Computed values

A (110)-oriented surface of NaTl$_{2}$AlF$_{6}$ in Fm$\bar{3}$m, No. 225 (11.7 Å thick layer) was studied in vdW-DF3-opt2 (remark: doubtful: it includes the strain energy of another functional's geometry), where its E$_{surf}$ equals 0.5 J m⁻².
Within SOGGA11, a W-for-Mo substitution ($\mathrm{W_{Mo}}$) (site 2 of 2) in Y$_{3}$MoO$_{6}$ in R$\bar{3}$, No. 148 (on 1 of 4 sublattice sites) (remark: doubtful: the moment doesn't fit the electron count, so bands are partly filled on this k-mesh) is found to have a net spin magnetisation per cell of 3.648 μB and a largest atomic spin magnetic moment of 2.333 μB.